Calculated properties

Task: estimate the DLPNO-CCSD(T)/CBS//B3LYP-D4 plus ωB97M-V/SMD solvation result for the aqueous oxidation of the Si-B bond of SiH2(OH)-BH3⁻ (a cluster model of boron-doped silicon) by H2O2 with HCl (3 more explicit waters, c(etchant) = 1 mol/L, etchant preassembled, oxidation in one step) (remark: this method missed its lab check; the change with temperature is unreliable; another of the molecules may react from a side branch more easily; a lower path may exist).
Answer: base-10 logarithm of the per-bond Eyring rate in s⁻¹ at 80 °C and a pre-associated etchant concentration of 1 mol L⁻¹ -4.2

Task: estimate the LC-ωPBE-D3(BJ)/SMD//B3LYP-D4 result for the reaction of HF with Ge(OH)3–OSiH3 (model compound for oxidized SiGe) that cleaves the Ge–O linkage in aqueous solution (1 extra explicit H2O, 1 M etchant, associative mechanism) (remark: this method missed its lab check; the change with temperature is unreliable).
Answer: common logarithm of the transition-state theory (TST) rate per bond per second in 1 molar etchant at 80 °C 3.9

Q: What does ωB97M-V/C-PCM//B3LYP-D4 give for the cleavage of the Si–Br bond in the Si(SiH3)3–Br cluster model of halogen-etched silicon by HF2⁻ in aqueous solution (1 extra explicit H2O, 1 M etchant, associative mechanism) (remark: this method missed its lab check; the change with temperature is unreliable; rough, as its top isn't a saddle; with so few waters the barrier may be far off)?
A: The common logarithm of the transition-state theory (TST) rate per bond per second in 1 molar etchant at 80 °C is 6.9.

Q: What does LC-ωPBE-D3(BJ)/SMD//B3LYP-D4 give for F⁻-mediated scission of the Si-Si σ bond of SiH2-SiH2 in the cyclic cluster SiH2(SiH2)5 in water (model of amorphous silicon) (3 additional explicit water molecules, 1 M etchant, associative mechanism) (remark: this method missed its lab check; the change with temperature is unreliable)?
A: The common logarithm of the transition-state theory (TST) rate per bond per second in 1 molar etchant at 80 °C is -5.8.

Q: What does PBE0-D3(BJ)/SMD//B3LYP-D4 give for the aqueous cleavage of the Si-O bond of Si(OH)2-O in the ring Si(OH)2O(SiH2O)4 (a cluster model of SiO2) by HF2⁻ with NH4⁺ (associative route in 1 M pre-associated etchant with 3 extra explicit solvent waters) (remark: this method missed its lab check; the change with temperature is unreliable)?
A: The base-10 logarithm of the per-bond Eyring rate in s⁻¹ at 80 °C and a pre-associated etchant concentration of 1 mol L⁻¹ is 4.4.

Q: What does DLPNO-CCSD(T)/CBS//B3LYP-D4 plus ωB97M-V/SMD solvation give for aqueous Si-O scission with HF2⁻ as the etching species (Si(OH)2F-OSiH3 cluster for SiO2) (no further explicit waters, etchant at 1 mol/L, associative path) (remark: this method missed its lab check; the change with temperature is unreliable; with so few waters the barrier may be far off)?
A: The common logarithm of the transition-state theory (TST) rate per bond per second in 1 molar etchant at 80 °C is 7.3.

Q: What does LC-ωPBE-D3(BJ)/SMD//B3LYP-D4 give for Ge–Ge bond oxidation in GeH2(GeH3)-GeH3 (a germanium cluster model) by H2O2 in aqueous solution (3 extra explicit waters, c(etchant) = 1 mol/L, oxidation in one step) (remark: this method missed its lab check; ωB97M-V's barriers for Ge and SiGe are far above those from measured etch rates)?
A: The common logarithm of the transition-state theory (TST) rate per bond per second in 1 molar etchant at 25 °C is -22.6.

Q: What does LC-ωPBE-D3(BJ)/SMD//B3LYP-D4 give for hafnium–oxygen bond rupture by H2O2 in water, with the oxygen–oxygen bond preserved, for the HfF3–OSi(OH)3 cluster representing hafnium silicate (extra explicit waters: 3, etchant: 1 M, path: new group binds to the metal first) (remark: this method missed its lab check; the change with temperature is unreliable; B3LYP-D4 and ωB97M-V disagree, so the saddle may be misplaced; the metal has fewer neighbors than in many solids, so may react far more easily than its film; the metal may hold too few waters; ωB97M-V's barriers on metals are below measured ones; forms with a further bridge, which can be much lower, were left out)?
A: The common logarithm of the transition-state theory (TST) rate per bond per second in 1 molar etchant at 80 °C is 6.0.

Task: estimate the PBE0-D3(BJ)/SMD//B3LYP-D4 result for the aqueous etching reaction in which HF acts with H3PO4 to split the Si–N bond of Si(OH)F2-NHSiH3 (a model cluster for Si3N4) (associative route in 1 M pre-associated etchant with 3 extra explicit solvent waters) (remark: this method missed its lab check; the change with temperature is unreliable; ωB97M-V's Si-N barriers are far below those from measured etch rates).
Answer: base-10 logarithm of the per-bond Eyring rate in s⁻¹ at 80 °C and a pre-associated etchant concentration of 1 mol L⁻¹ 5.7 and base-10 logarithm of the per-bond Eyring rate in s⁻¹ at 160 °C and a pre-associated etchant concentration of 1 mol L⁻¹ 5.2

Task: estimate the ωB97M-V/C-PCM//B3LYP-D4 result for the aqueous cleavage of the Ge-Si bond of GeH2-Si on an edge of a ten-atom cage cut from silicon and capped with H, as on a (100) face, with Si elsewhere (a cluster model of SiGe) by water (3 additional explicit water molecules, pure water, direct pathway without an adduct) (remark: this method missed its lab check; the change with temperature is unreliable; rough, as its top isn't a saddle; ωB97M-V's barriers for Ge and SiGe are far above those from measured etch rates).
Answer: log10(k_Eyring/s⁻¹) per bond at 80 °C in pure water -16.5 and log10(k_Eyring/s⁻¹) per bond at 160 °C in pure water -12.5

Q: What does LC-ωPBE-D3(BJ)/SMD//B3LYP-D4 give for hydrolytic cleavage of the hafnium–oxygen bond of the HfO2 model compound Hf(OH)3-OHf(OH)3 by H2O in an aqueous medium (hydrolysis in pure H₂O, 4 explicit waters in addition to the reactants) (remark: this method missed its lab check; the change with temperature is unreliable; the metal has fewer neighbors than in many solids, so may react far more easily than its film; the metal may hold too few waters; ωB97M-V's barriers on metals are below measured ones; forms with a further bridge, which can be much lower, were left out)?
A: The log10(k_Eyring/s⁻¹) per bond at 80 °C in pure water is 3.9 and the log10(k_Eyring/s⁻¹) per bond at 160 °C in pure water is 5.5.

Task: estimate the LC-ωPBE-D3(BJ)/SMD//B3LYP-D4 result for H3PO4-induced splitting of Al(OH)2(H2O)-NH2 (AlN model cluster) at its Al–N bond under aqueous conditions (extra explicit waters: 3, etchant: 1 M, path: new group binds to the metal first) (remark: this method missed its lab check; the change with temperature is unreliable; the metal has fewer neighbors than in many solids, so may react far more easily than its film; the metal may hold too few waters; ωB97M-V's barriers on metals are below measured ones).
Answer: common logarithm of the transition-state theory (TST) rate per bond per second in 1 molar etchant at 80 °C 6.4 and common logarithm of the transition-state theory (TST) rate per bond per second in 1 molar etchant at 160 °C 7.5

Task: estimate the PBE0-D3(BJ)/SMD//B3LYP-D4 result for the aqueous cleavage of the Si-N bond of Si(NH2)(OH)2-N(SiH3)2 (a cluster model of silicon nitride) by H2F3⁻ (3 further explicit waters, etchant at 1 mol/L, associative path) (remark: this method missed its lab check; the change with temperature is unreliable; probably overstates the barrier, as another protonated group would leave first; ωB97M-V's Si-N barriers are far below those from measured etch rates).
Answer: common logarithm of the transition-state theory (TST) rate per bond per second in 1 molar etchant at 80 °C 7.2

Q: What does r²SCAN-D4/SMD//B3LYP-D4 give for the aqueous cleavage of the Al-O bond of Al(OH)F(H2O)-OAl(OH)2(H2O) (a cluster model of Al2O3) by HF with H3O⁺ (3 further explicit waters, etchant at 1 mol/L, its parts already together, a path on which the metal first binds the new group) (remark: this method missed its lab check; the change with temperature is unreliable; the metal has fewer neighbors than in many solids, so may react far more easily than its film; the metal may hold too few waters; ωB97M-V's barriers on metals are below measured ones; forms with a further bridge, which can be much lower, were left out)?
A: The base-10 logarithm of the per-bond Eyring rate in s⁻¹ at 80 °C and a pre-associated etchant concentration of 1 mol L⁻¹ is 7.5.

Q: What does LC-ωPBE-D3(BJ)/SMD//B3LYP-D4 give for HF2⁻-mediated Si–Si scission of SiH2(OH)-Si(SiH3)2GeH3 (a cluster representing SiGe) in aqueous medium (3 additional explicit water molecules, 1 M etchant, associative mechanism) (remark: this method missed its lab check; the change with temperature is unreliable; rough, as its top isn't a saddle)?
A: The common logarithm of the transition-state theory (TST) rate per bond per second in 1 molar etchant at 80 °C is 2.5.

Task: estimate the PBE0-D3(BJ)/SMD//B3LYP-D4 result for the aqueous oxidation of the Si-Si bond of SiHF2-SiH3 (a cluster model of silicon) by H2O2 with HF (3 further explicit waters, etchant at 1 mol/L, its parts already together, multistep oxidation) (remark: this method missed its lab check; the change with temperature is unreliable).
Answer: base-10 logarithm of the per-bond Eyring rate in s⁻¹ at 80 °C and a pre-associated etchant concentration of 1 mol L⁻¹ 4.3

Q: What does ωB97M-V/C-PCM//B3LYP-D4 give for acid hydrolysis of the Sc–O bond in the Sc2O3 cluster model ScF2(H2O)-OSc(OH)2(H2O) by aqueous H3O⁺ (1 M etchant, +3 explicit H2O, hydrolytic cleavage) (remark: this method missed its lab check; the change with temperature is unreliable; the metal has fewer neighbors than in many solids, so may react far more easily than its film; the metal may hold too few waters; ωB97M-V's barriers on metals are below measured ones; forms with a further bridge, which can be much lower, were left out)?
A: The common logarithm of the transition-state theory (TST) rate per bond per second in 1 molar etchant at 80 °C is 3.9 and the common logarithm of the transition-state theory (TST) rate per bond per second in 1 molar etchant at 160 °C is 5.5.

Q: What does ωB97M-V/C-PCM//B3LYP-D4 give for Si–O bond cleavage in SiF3-OZr(OH)3 (zirconium silicate cluster model) by HF in aqueous solution (3 additional explicit water molecules, 1 M etchant, associative mechanism) (remark: this method missed its lab check; the change with temperature is unreliable; the metal has fewer neighbors than in many solids, so may react far more easily than its film; the metal may hold too few waters; forms with a further bridge, which can be much lower, were left out)?
A: The common logarithm of the transition-state theory (TST) rate per bond per second in 1 molar etchant at 80 °C is 6.4.

Q: What does r²SCAN-D4/SMD//B3LYP-D4 give for acid hydrolysis of the Ti–O bond in the TiO2 cluster model TiF3-OTi(OH)3 by aqueous H3O⁺ (1 M etchant, +3 explicit H2O, hydrolytic cleavage) (remark: this method missed its lab check; the change with temperature is unreliable; the metal has fewer neighbors than in many solids, so may react far more easily than its film; the metal may hold too few waters; ωB97M-V's barriers on metals are below measured ones; forms with a further bridge, which can be much lower, were left out)?
A: The common logarithm of the transition-state theory (TST) rate per bond per second in 1 molar etchant at 80 °C is 3.7 and the common logarithm of the transition-state theory (TST) rate per bond per second in 1 molar etchant at 160 °C is 5.4.

Q: What does PBE0-D3(BJ)/SMD//B3LYP-D4 give for the aqueous etch step in which F⁻ breaks the Si-O bond of SiH3-OH (3 additional explicit water molecules, 1 M etchant, associative mechanism) (remark: this method missed its lab check; the change with temperature is unreliable; rough, as its top isn't a saddle)?
A: The common logarithm of the transition-state theory (TST) rate per bond per second in 1 molar etchant at 80 °C is -0.2.

Task: estimate the LC-ωPBE-D3(BJ)/SMD//B3LYP-D4 result for hydrolytic Si–H scission in SiH3-H by H3O⁺ under acidic aqueous conditions (explicit solvation by 3 extra waters, 1 molar etchant, direct channel, not via an adduct) (remark: this method missed its lab check; the change with temperature is unreliable; probably too high, as the hydronium must stay beside the bond).
Answer: common logarithm of the transition-state theory (TST) rate per bond per second in 1 molar etchant at 80 °C -8.0 and common logarithm of the transition-state theory (TST) rate per bond per second in 1 molar etchant at 160 °C -5.6

Q: What does ωB97M-V/C-PCM//B3LYP-D4 give for Si–Si bond rupture on H₂O attack in aqueous medium (silicon represented by the cluster Si(SiH3)(OH)2–SiH3) (4 additional explicit water molecules, pure water, direct pathway without an adduct) (remark: this method missed its lab check; the change with temperature is unreliable)?
A: The log10(k_Eyring/s⁻¹) per bond at 80 °C in pure water is -2.8 and the log10(k_Eyring/s⁻¹) per bond at 160 °C in pure water is -1.8.

Q: What does PBE0-D3(BJ)/SMD//B3LYP-D4 give for the aqueous cleavage of the Si-Ge bond of Si(OH)3-Ge(SiH3)3 (a cluster model of SiGe) by HF2⁻ (3 further explicit waters, etchant at 1 mol/L, associative path) (remark: this method missed its lab check; the change with temperature is unreliable; ωB97M-V's barriers for Ge and SiGe are far above those from measured etch rates)?
A: The common logarithm of the transition-state theory (TST) rate per bond per second in 1 molar etchant at 80 °C is 3.5.

Q: What does r²SCAN-D4/SMD//B3LYP-D4 give for HF-induced splitting of SiF3-OSi(OH)3 (SiO2 model cluster) at its Si–O bond under aqueous conditions (6 additional explicit water molecules, 1 M etchant, associative mechanism) (remark: this method missed its lab check; the change with temperature is unreliable)?
A: The common logarithm of the transition-state theory (TST) rate per bond per second in 1 molar etchant at 80 °C is 8.7.